Simulation summary

HSE06 predicts that Sc$_{3}$Hf$_{2}$TiIr$_{6}$ (space group Cmmm) has an E$_{form}$ of -1.1 eV per atom.
r2SCAN gives GaBPAs (space group R3m) an E$_{form}$ of -0.1 eV per atom.
rVV10 predicts that CH$_{8}$AsN$_{3}$O$_{4}$ (space group P2$_{1}$/c) (at 8 GPa) has a calculated bandgap energy of 3.4 eV.
PET-MAD-S 1.6 (machine-learned potential) gives SnPd$_{2}$SbBi$_{2}$ (space group Cm) (remark: doubtful: it relaxed to a cell whose proportions differ from the given one's by over 8%) a G$_{H}$ of 13.10 GPa, a Young's modulus E in the Hill approximation of 36.51 GPa, a Poisson's ratio (Voigt–Reuss–Hill average) of 0.393, a longitudinal sound velocity v$_{l}$ (polycrystalline) of 2.815 km s⁻¹, a v$_{t}$ (polycrystal) of 1.181 km s⁻¹ and a Debye temperature from elastic constants of 134.8 K.